First-principles data

Q: What does HISS give for PdFe$_3$CuNi$_2$ (space group P1) (remark: doubtful: it includes the strain energy of another functional's geometry)?
A: The energy relative to the composition-weighted average of PdCu$_4$Ni$_2$ and PdFe$_4$Ni$_2$ in their P-1 forms is -75.42 meV atom⁻¹.